When a Ti substitutional on C in 4H-carborundum (4H, C(h) site, q = +2, Ti off-site in an interstitial-vacancy-like geometry, no phonon-carrier scattering, n_def = 1e20 cm⁻³, isotropic average) is calculated with HSE06 (partly with r²SCAN force constants) + T-matrix and Boltzmann transport (remark: the same calculation in r2SCAN missed its lab check on dopants that give free carriers; from a small supercell, whose images affect the defect strongly), the lattice thermal conductivity at 300 K with defect scattering from the mass difference only is 284 W m-1 K-1.
We ran PBEsol (partly with r²SCAN force constants) + T-matrix and Boltzmann transport on interstitial Cr in c-elemental silicon (charge state +1, 5 unpaired electrons, free-carrier scattering neglected, defect concentration 1 × 10²⁰ cm⁻³) (remark: the same calculation in r2SCAN missed its lab check on dopants that give free carriers; leaves out scattering by the defect's spin or reorientation) and found that its lattice thermal conductivity at 300 K with defect scattering from force-constant changes only (defect mass neglected) is 111 W m-1 K-1.
We ran r²SCAN + T-matrix and Boltzmann transport on a Sn substitutional on Ge in zinc-blende Ge0.5Si0.5 (F-43m, cubic) (ordered structure, neutral charge state, defect concentration 1×10²⁰ cm⁻³) (remark: this method missed its lab check; the real, disordered material conducts heat much less well) and found that its lattice thermal conductivity κL at 300 K for a boundary mean free path of 20 nm is 8.76 W m-1 K-1, its lattice thermal conductivity κL at 300 K for a boundary mean free path of 100 nm is 19.8 W m-1 K-1 and its lattice thermal conductivity κL at 300 K for a boundary mean free path of 1000 nm is 39.7 W m-1 K-1.
When a Co substitutional on Al in zinc-blende aluminum monophosphide (charge state -1, 3 unpaired electrons, free-carrier scattering neglected, defect concentration 1 × 10²⁰ cm⁻³) is calculated with PBEsol (partly with r²SCAN force constants) + T-matrix and Boltzmann transport (remark: the same calculation in r2SCAN missed its lab check on dopants that give free carriers; the defect's scattering is probably a little low; leaves out scattering by the defect's spin or reorientation), the LTC at 300 K with the defect modelled solely by changes in interatomic force constants is 74.9 W m-1 K-1.